First-principles data

Co1 Mn2 Sn3(110) surface (No. 65) by r2SCAN → surface energy 0.89 J/m²
Li2 O4 Si1 Sr1(100) surface (No. 40) by r2SCAN → surface energy 0.86 J/m²
Al4 C4 Ge1(100) surface (No. 58) by r2SCAN → surface energy 1.81 J/m²
Ru2 Ti1 V2(107) surface (No. 139) by r2SCAN → surface energy 2.90 J/m²
In1 Li1 S5 Zn3(30-1) surface (No. 5) by r2SCAN+rVV10 → surface energy 0.74 J/m²
Co1 Pd1(130) surface (No. 63) by RPBE → surface energy 1.45 J/m²
CdTe3 (P-3m1), (10-14) surface by r2SCAN+rVV10 → surface energy 0.03 J/m²
Au1 Bi11 La1 O28 Ta3(011) surface (No. 1) by r2SCAN → surface energy 0.63 J/m²
Ca5 Ge10 Y4(010) surface (No. 65) by r2SCAN → surface energy 0.53 J/m²
τ1-Fe$_3$Al$_3$Si$_2$(11-1) surface by r2SCAN → surface energy 1.80 J/m²
Sr2Ru3O10 (P1), (1-12) surface by r2SCAN → surface energy 0.59 J/m²
C2 N5 Ti8(110) surface (No. 71) by r2SCAN → surface energy 1.74 J/m²
Hf4 N3 Sn2(0001) surface (No. 164) by r2SCAN → surface energy 0.21 J/m²
N2 Zr3(01-12) surface (No. 167) by r2SCAN → surface energy 2.00 J/m²
Br3 Cd2 Li3 Mg1 Te3(110) surface (No. 31) by r2SCAN → surface energy 0.22 J/m²
anti-CdCl2-type Y$_2$C(0001) surface by r2SCAN+rVV10 → surface energy 0.97 J/m²